Calculated properties

Q: What does RPBE//rev-vdW-DF2 give for conversion of one W(CO)6(g) with 18 HCHO(g) to W(s), releasing 6 C2H6(g) and 12 CO2(g) (remark: this method missed its lab check, putting depositions too far uphill)?
A: The reaction energy (electronic) is -25.37 eV, the ΔrG at 200 °C, pi = 1 bar for every gas is -21.64 eV, the ΔrG at 300 °C, pi = 1 bar for every gas is -21.13 eV and the ΔrG at 400 °C, pi = 1 bar for every gas is -20.61 eV.

Q: What does r2SCAN on HSE06 geometries give for the silicon-oxygen pair (Si_C–O_i) in 4H-SiC (4H polytype, charge +1, spin 1/2, on the quasi-cubic site of C, about C1 symmetry, nucleus: Si with 1 O at 1.63 Å and 3 Si at 2.12 to 2.28 Å, part of the defect and with the most spin) (remark: this charge is never the stable one; the isotropic part lacks core polarization)?
A: The ²⁹Si isotropic hyperfine coupling constant is -82.2 MHz and the ²⁹Si anisotropic HFCC A_aniso (A∥ = A_iso + 2A_aniso) is -53.9 MHz.

Q: What does PBE0-D3(BJ) on r2SCAN+rVV10 geometries give for one Kr atom in amorphous phase of SnO2 (guest in the most stable position of one cell, its centre 1.86 Å from the nearest atom of the empty glass, nearest guest–host pair Kr–O at 2.63 Å) (remark: not checked against measurements; a learned potential made the glass)?
A: The insertion energy (from the gas phase, negative when bound) is 3.00 eV.

Q: What does rev-vdW-DF2 give for the reaction Al(Cp)* → Al* + (Cp)* on Al-terminated D023-ZrAl3(110)?
A: The d(Al–C) at the transition state for the bond being cleaved is 2.47 Å, the absolute value of the transition-state imaginary frequency, frozen slab is 69 1/cm, the q_ads(TS), net Bader charge is -0.56 e and the ZPVE correction to the forward barrier height is -0.05 eV.